First-principles data

Formula & Symmetry & Method & Result \\
\hline
PuCo$_6$Ni$_6$B$_6$ & R-3m & DFT (PBEsol) & direction-averaged CLTE (PBEsol, full QHA, T = 300 K) 7.9 ppm/°C; fraction of the positive contribution to thermal expansion canceled by modes with negative Grüneisen parameters at 300 K (PBEsol) 0.0 % \\
LuCo$_2$B$_2$ & I4/mmm & DFT (PBEsol) & direction-averaged CLTE (PBEsol, full QHA, T = 300 K) 5.6 ppm/°C; fraction of the positive thermal expansion canceled by negative-Grüneisen modes at 300 K (PBEsol) 5 % \\
Ca$_3$Mg & Pm-3m & PBEsol, fully quasi-harmonic & direction-averaged CLTE (PBEsol, full QHA, T = 300 K) 25.6 ppm/°C \\
Ca$_4$Pd$_7$Ge$_6$ & Im-3m & DFT (PBEsol) & direction-averaged CLTE (PBEsol, full QHA, T = 300 K) 20.4 ppm/°C; fraction of the positive thermal expansion canceled by negative-Grüneisen modes at 300 K (PBEsol) 0.0 % \\
Ru$_3$Sn$_7$ & Im-3m & DFT (PBEsol) & direction-averaged CLTE (PBEsol, full QHA, T = 300 K) 10.2 ppm/°C; fraction of the positive thermal expansion canceled by negative-Grüneisen modes at 300 K (PBEsol) 0.0 %; PBEsol thermal expansion mismatch with 8 × 10⁻⁶/K (average linear coefficient from 300 to 1000 K) 2.0 ppm/°C \\
Zr$_2$RuSi$_2$ & C2/m & DFT (PBEsol) & direction-averaged CLTE (PBEsol, full QHA, T = 300 K) 7.0 ppm/°C; fraction of the positive thermal expansion canceled by negative-Grüneisen modes at 300 K (PBEsol) 0.0 % \\
Tl$_2$Ba$_2$O$_3$ & I2$_1$3 & DFT (PBEsol) & direction-averaged CLTE (PBEsol, full QHA, T = 300 K) 27.5 ppm/°C; fraction of the positive thermal expansion canceled by negative-Grüneisen modes at 300 K (PBEsol) 0.0 % \\
HfGeTe & P4/nmm & DFT (PBEsol) & direction-averaged CLTE (PBEsol, full QHA, T = 300 K) 10.8 ppm/°C; fraction of the positive contribution to thermal expansion canceled by modes with negative Grüneisen parameters at 300 K (PBEsol) 0.0 % \\
HoPd5Ge & P4/mmm & DFT (PBEsol) & direction-averaged CLTE (PBEsol, full QHA, T = 300 K) 11.1 ppm/°C; fraction of the positive thermal expansion canceled by negative-Grüneisen modes at 300 K (PBEsol) 0.0 % \\
rock-salt scandium monoarsenide & - & PBEsol, fully quasi-harmonic & direction-averaged CLTE (PBEsol, full QHA, T = 300 K) 10.8 ppm/°C \\
HoPd4Ge3 & P4/mmm & DFT (PBEsol) & direction-averaged CLTE (PBEsol, full QHA, T = 300 K) 14.5 ppm/°C; fraction of the positive contribution to thermal expansion canceled by modes with negative Grüneisen parameters at 300 K (PBEsol) 0.0 % \\
Mg$_4$CuTl$_5$ & P4/m & DFT (PBEsol) & direction-averaged CLTE (PBEsol, full QHA, T = 300 K) 35.0 ppm/°C; fraction of the positive contribution to thermal expansion canceled by modes with negative Grüneisen parameters at 300 K (PBEsol) 0.0 %; PBEsol adiabatic pressure derivative of temperature (∂T/∂p)_S at 300 K 14.1 K/GPa \\
BaHfN$_2$ & P4/nmm & DFT (PBEsol) & direction-averaged CLTE (PBEsol, full QHA, T = 300 K) 8.1 ppm/°C; fraction of the positive thermal expansion canceled by negative-Grüneisen modes at 300 K (PBEsol) 0.0 %; magnitude of the PBEsol mean coefficient of linear thermal expansion α$_L$ at 300 K 7.7 ppm/°C \\
Zn3NbN4 & P-43m & DFT (PBEsol) & direction-averaged CLTE (PBEsol, full QHA, T = 300 K) 4.7 ppm/°C; fraction of the positive thermal expansion canceled by negative-Grüneisen modes at 300 K (PBEsol) 22 % \\
Ga$_2$Al$_3$SiSb$_4$ & C2 & DFT (PBEsol) & direction-averaged CLTE (PBEsol, full QHA, T = 300 K) 4.5 ppm/°C; fraction of the positive thermal expansion canceled by negative-Grüneisen modes at 300 K (PBEsol) 42 % \\
MoPt & Pmma & DFT (PBEsol) & direction-averaged CLTE (PBEsol, full QHA, T = 300 K) 6.9 ppm/°C; fraction of the positive thermal expansion canceled by negative-Grüneisen modes at 300 K (PBEsol) 0.0 % \\